{"formula": "monoclinic SrAu3Al3", "sg": "No. 11", "xc": "r2SCAN meta-GGA", "ħω_p (intraband, unscreened) [eV]": 4.66, "lowest bare plasma energy over all polarisations [eV]": 2.84, "lowest plasmon frequency [eV]": 10.56, "Q_LSP (−ε′/ε″) at 633 nm": 0.66, "solar energy absorption of an opaque layer [%]": 33, "VLT (10 nm film) [%]": 35}
{"formula": "orthorhombic Sc6IrCu2", "sg": "No. 71", "xc": "r2SCAN meta-GGA", "ħω_p (intraband, unscreened) [eV]": 1.79, "lowest bare plasma energy over all polarisations [eV]": 1.49, "lowest plasmon frequency [eV]": 12.75, "Q_LSP (−ε′/ε″) at 633 nm": 0.06, "solar energy absorption of an opaque layer [%]": 44, "VLT (10 nm film) [%]": 26}